DFT results

Calculations on an O atom (bonded to 3 In; 3.03 Å from the defect) at an O vacancy holding one H (charge -1; as H on metal; the missing O was bonded to 3 In and 1 Zn; nearest metals In at 1.7 Å, In at 2.0 Å, In at 2.3 Å, In at 3.5 Å and In at 3.9 Å) in amorphous 10:1:1 indium-gallium-zinc oxide with LAK on r2SCAN geometries (remark: such values missed their lab check; a learned potential made the glass; it may ionize in a larger cell; metals trap two of the electrons, and in HSE06 such forms are almost never as stable as charge +1) yield a quadrupole coupling C_Q of ¹⁷O of 2.59 MHz. Calculations on the reaction PH3(g) → PH2* + H* (dissociative adsorption) at the two atoms of one dimer (bare Si and bare Si) on clean Si$_{0.75}$Ge$_{0.25}$(001)-(2×1) surface of a layer commensurate with the silicon lattice (−1.0% in-plane strain) (2.36 nm² slab cell) with r2SCAN+rVV10 (remark: this method missed its lab check on barriers; one random arrangement of the alloy) yield an activation barrier (from the adsorbed state) of 0.88 eV, a transition-state energy (relative to the separated reactants) of -0.52 eV and a reverse barrier of 1.80 eV. With RPBE//rev-vdW-DF2, we obtain for the reaction Mo(cyclo[CCHCHCHCH])(Cp)* → Mo(Cp)* + cyclo[CCHCHCHCH]* on Mo(111) (remark: this method puts whole depositions too far uphill) a reaction energy (each species adsorbed separately) of -0.93 eV. Calculations on a surface Al atom (bonded to 5 O, and to O of the adsorbate; 2.0 Å below the adsorbate-free surface's top heavy atom) beside intact adsorbed MeOH on a-Al$_{2}$O$_{3}$ functionalized with OH at 7.2 groups/nm² (θ = 0.90 nm⁻²) with r2SCAN+rVV10 (remark: one small patch, and a learned potential made the glass; the surface is metastable, as it has a lower form) yield a shortest bond length Al-O of 1.83 Å, a longest bond length Al-O of 2.05 Å and a bond length Al-O (to the adsorbate) of 1.98 Å. With r2SCAN+rVV10, we obtain for a polar o-phase (Pca21) Hf$_{0.5}$Zr$_{0.5}$O$_{2}$ (001) film with 4 layers of metal ions and vacuum on both sides (polarization axis c, Hf/Zr/Hf/Zr plane sequence, bare slab, positive and negative faces refer to the as-cut polarization) (remark: not checked against measurements; the film left that phase as it relaxed, and what it became depends on the search) a spacing between cation layers 1 and 2 (counted from the polarization's positive face) of 2.647 Å, a spacing between cation layers 2 and 3 (counted from the polarization's positive face) of 2.663 Å and a spacing between cation layers 3 and 4 (counted from the polarization's positive face) of 2.647 Å. With RPBE + transition-state theory with r2SCAN vibrations, we obtain for Cu3Al [Pmmn] (stoichiometric crystal, with the a axis shorter than b) (remark: the same calculation in r2SCAN missed its lab check on diffusion in compounds; leaves out a mechanism that could be faster; a lower path may exist) a Arrhenius activation energy at 300 °C of the net-transport (not tracer) diffusivity of whole formula units (along b) of 1.82 eV, a log10 of the net-transport (not tracer) diffusivity of whole formula units in cm²/s at 100 °C (along b) of -25.6, a log10 of the net-transport (not tracer) diffusivity of whole formula units in cm²/s at 300 °C (along b) of -17.0 and a log10 of the net-transport (not tracer) diffusivity of whole formula units in cm²/s at 400 °C (along b) of -14.6. Calculations on a C atom (bonded to 3 H and C; 0.7 Å above the adsorbate-free surface's top heavy atom) of intact adsorbed AlEt3 on bare amorphous InGaZnO4 (coverage 0.86 per nm²) with r2SCAN ΔSCF on r2SCAN+rVV10 geometries (remark: its lab check passed, but had no case like this; one small patch, and a learned potential made the glass; at best metastable, as a reacted form is lower) yield a core-level C 1s binding energy (from the vacuum level of the adsorbate-free surface, calibrated to one measured line) of 290.99 eV. With scalar-relativistic CCSD(T), we obtain for a pair of neutral Sc and Ru atoms in vacuum (lowest-energy state found, with respect to the isolated atoms) (remark: not checked against measurements; less sure, as one determinant describes the pair poorly) an interaction energy (1.5 Å apart) of 2.566 eV, an interaction energy (1.6 Å apart) of -0.737 eV and an interaction energy (1.8 Å apart) of -2.962 eV.